HSE06 on r2SCAN geometries run on InGaZnO4 in a low-density amorphous state at 4.75 g/cm³, In atom (neighbours O at 2.06, 2.07, 2.12, 2.20 and 2.21 Å; nearest metal Ga at 2.92 Å; 2.49 Å from the defect) at an O vacancy holding two H (charge +1; as two H on metals; the missing O was bonded to 2 In and 1 Ga; nearest metals Ga at 1.7 Å, In at 2.0 Å, In at 2.4 Å, Ga at 3.3 Å and Zn at 3.9 Å) (remark: a learned potential made the glass; the structure isn't a minimum in HSE06; this method's Ga and In couplings were 30 to 70% too small in two measured radicals; the isotropic part lacks core polarization; this form is never the stable one in HSE06) finished: isotropic ¹¹⁵In hyperfine coupling = -120 MHz, principal ¹¹⁵In hyperfine value (smallest in size) = -112 MHz, principal ¹¹⁵In hyperfine value (middle in size) = -123 MHz, principal ¹¹⁵In hyperfine value (largest in size) = -125 MHz